DFT results

Task: estimate the r²SCAN with HSE06 band edges result for S on N's site in Sr2NF (space group Fd-3m) (in the growth that favours it most) (remark: further charges may be stable).
Answer: defect formation enthalpy with the Fermi energy at midgap 0.62 eV

Q: What does r²SCAN with HSE06 band edges give for a tungsten dopant on a hafnium site in ferroelectric orthorhombic HfO2 (under the most favorable growth conditions for the defect) (remark: further charges may be stable)?
A: The defect formation enthalpy with the Fermi energy at midgap is 0.77 eV.

Q: What does r²SCAN with HSE06 band edges give for an antimony dopant on a germanium site in CaIrO3-type MgGeO3 (under the most favorable growth conditions for the defect) (remark: further charges may be stable)?
A: The defect formation enthalpy with the Fermi energy at midgap is 0.09 eV.

Task: estimate the r²SCAN with HSE06 band edges result for a lanthanum dopant on a barium site in monoclinic barium indium oxide (BaIn2O4) (space group P21/m) (under the most favorable growth conditions for the defect) (remark: further charges may be stable).
Answer: defect formation enthalpy with the Fermi energy at midgap -0.24 eV

Q: What does r²SCAN with HSE06 band edges give for a chlorine dopant on an oxygen site in orthorhombic strontium lutetium oxide (SrLu2O4) (space group Pnma) (growth environment most conducive to this defect, lattice site 4c (0.48, 0.25, 0.28)) (remark: further charges may be stable)?
A: The defect formation enthalpy with the Fermi energy at midgap is 0.83 eV.

Task: estimate the r²SCAN with HSE06 band edges result for W on Nb's site in CuNbO3 (space group P21/c) (in the growth that favours it most) (remark: further charges may be stable).
Answer: defect formation enthalpy with the Fermi energy at midgap 0.54 eV

Task: estimate the r²SCAN with HSE06 band edges result for a niobium-on-lithium antisite in trigonal NbLiO3 (under the most favorable growth conditions for the defect) (remark: further charges may be stable).
Answer: defect formation enthalpy with the Fermi energy at midgap -4.63 eV

Task: estimate the r²SCAN with HSE06 band edges result for a titanium dopant on a niobium site in hexagonal barium niobium oxide (Ba4Nb2O9) (space group P63/m) (under the most favorable growth conditions for the defect).
Answer: defect formation enthalpy with the Fermi energy at midgap 0.24 eV

Q: What does r²SCAN with HSE06 band edges give for a tungsten dopant on a bismuth site in triclinic yttrium bismuth oxide (Y3BiO7) (space group P-1) (1a position, fractional coordinates 0, 0, 0, equilibrated with the crystal's decomposition phases)?
A: The defect formation enthalpy with the Fermi energy at midgap is 0.11 eV.

Q: What does r²SCAN with HSE06 band edges give for the germanium self-interstitial in orthorhombic Ti3GeO8 (space group C222) (under the most favorable growth conditions for the defect) (remark: further charges may be stable)?
A: The defect formation enthalpy with the Fermi energy at midgap is -3.03 eV.

Task: estimate the r²SCAN with HSE06 band edges result for a niobium-on-yttrium antisite in monoclinic NbYO4 (under the most favorable growth conditions for the defect) (remark: further charges may be stable).
Answer: defect formation enthalpy with the Fermi energy at midgap -0.92 eV

Task: estimate the r²SCAN with HSE06 band edges result for a tellurium-on-germanium antisite in trigonal MgGeTeO6 (space group P-31c) (in equilibrium with the host's decomposition products) (remark: further charges may be stable).
Answer: defect formation enthalpy with the Fermi energy at midgap 1.22 eV

Task: estimate the r²SCAN with HSE06 band edges result for the aluminum self-interstitial in aluminum arsenide (AlAs) (under the most favorable growth conditions for the defect).
Answer: defect formation enthalpy with the Fermi energy at midgap 2.94 eV

Q: What does r²SCAN with HSE06 band edges give for the strontium self-interstitial in orthorhombic strontium magnesium germanide (SrMgGe) (space group Pnma) (under the most favorable growth conditions for the defect) (remark: further charges may be stable)?
A: The defect formation enthalpy with the Fermi energy at midgap is 3.37 eV.

Task: estimate the r²SCAN with HSE06 band edges result for a vacant hydrogen site in hexagonal CaOHCl (space group P63mc) (under the most favorable growth conditions for the defect).
Answer: defect formation enthalpy with the Fermi energy at midgap 0.76 eV

Task: estimate the r²SCAN with HSE06 band edges result for W on Nb's site in R-Nb2O5 (space group C2/m) (in the growth that favours it most) (remark: further charges may be stable).
Answer: defect formation enthalpy with the Fermi energy at midgap -0.52 eV